| Crystal | Symmetry | Case | observed | Theory | Remark | Work function [eV] |
|---|---|---|---|---|---|---|
| Cr2Pd2C | R-3m | (10-11) slab, 7.2 Å thick | - | DFT-PBEsol | doubtful | 4.62 |
| CaHfIr | P4/nmm | (100) slab, 4.5 Å thick | - | TM | - | 2.71 |
| PbSnSe2 | R-3m | (11-20) surface, 6.4 Å film | - | DFT-r2SCAN | - | 4.14 |
| Mo2PtC | P-3m1 | (10-10) surface, 7.5 Å film | - | v2-sregTM | - | 4.32 |
| CoPd2 | C2/m | (100) slab, 19.4 Å thick | - | DFT-HSE06 | - | 4.53 |
| TiNbWAl | P4mm | (110) slab, 11.5 Å thick | - | DFT-r2SCAN | - | 4.67 |
| PtPd5 | C2/m | (010) slab, 12.4 Å thick | - | DFT-PBEsol | - | 5.01 |
| AgCu3Au4Sn4 | C2/m | (010) slab, 6.5 Å thick | - | DFT-r2SCAN | doubtful: the k-mesh, or the interpolation on it, may be too coarse | 4.45 |
| Ir2PdGa3 | P4/mmm | (110) surface, 10.3 Å film | - | WC | - | 4.95 |
| Co2ZnSi | - | (110) film, about 11 Å thick (on the ordered crystal's own axes) | - | HSEsol | - | 4.77 |
| TiNb4Mo5 | P4/mmm | (101) slab, 12.5 Å thick | - | rVV10 | - | 4.12 |
| Pd3CuZn | Cmcm | (001) slab, 4.0 Å thick | - | DFT-r2SCAN | - | 5.02 |
| TaV5C4 | C2/m | (100) surface, 6.1 Å film | - | DFT-PBEsol | - | 4.33 |
| PdFeOTe | P4/nmm | (101) slab, 3.5 Å thick | - | DFT-PBEsol | doubtful: the cells may differ in a second way, such as a distortion that only some of them made, so their differences needn't come from the stated change | 4.78 |
| In | P6_3/m | (10-11) slab, 8.2 Å thick | In (I4/mmm): work function 4.09 eV (polycrystal, photoelectric effect) | BEEF-vdW | - | 4.12 |
| ordered Ba2Si0.5Ge0.5 | R-3m | (11-20) slab, 13.9 Å thick | - | DFT (LDA) | - | 2.67 |
| Ca2Au6Sb | P-3m1 | (10-10) slab, 22.0 Å thick | - | DFT-PBEsol | - | 3.88 |
| alpha-MoB2 | - | (11-20) slab, 6.0 Å thick | - | optB86b-vdW | - | 5.47 |
| NbRhPt3 | - | thin film exposing the (001) face, thickness ≈ 8 Å, indexed as {110} in the underlying tetragonal cell, V substituted for the outermost Nb | - | DFT-HSE06 | - | 5.07 |
| Ti2NSb | P6_3/mmc | (11-20) slab, 8.0 Å thick | - | r2SCAN+SOC | - | 3.92 |
| Ti2InN | R-3m | (11-20) slab, 7.7 Å thick | - | DFT-PBEsol | - | 3.70 |
| NbMo | - | thin film exposing the (110) face, thickness ≈ 9 Å, Ti substituted for the outermost Nb | - | BEEF-vdW | - | 4.45 |
| Ni2GaS3 | Cc | (010) surface, 10.8 Å film | - | r2SCAN+rVV10 | - | 5.56 |
| Sr2As | I4/mmm | (100) slab, 7.1 Å thick | - | PBEsol+D3(BJ) | - | 2.59 |